| Compound | Space group | Case | Theory | Remark | RMS atomic displacement from lattice sites [Å] | Largest principal strain against the equal-volume perfect lattice in any cell, good to 2 points [%] |
|---|---|---|---|---|---|---|
| Nb3Al | Pm-3n, #223 | randomly distributed Al vacancies, 6.2 defects per 100 lattice sites, i.e. 25% of the Al sublattice | PBEsol | the lattice partly rebuilt itself on relaxing; not fully relaxed | 0.42 | 2.5 |